First-principles data

Q: What does PBEsol+D3(BJ) give for SnGeO₄ in Cmmm, #65 (-2% (001) biaxial strain)?
A: The energy relative to the unstrained cell is 8.836 meV/atom and the mean in-plane stress, positive in tension is -6.687 GPa.

Task: estimate the SCAN result for Ta3Ni3GeSi2 in P-62m (at 12 GPa).
Answer: density of states within about 0.2 eV of the Fermi level 0.680 states/eV per atom

Task: estimate the GFN1-xTB (tight binding) result for Ga₃PAs₂ in Cm, #8.
Answer: volume 23 Å³/atom

Task: estimate the DFT (PBE) result for BiTaSe₄ in C2/c, #15.
Answer: formation energy -0.5 eV/atom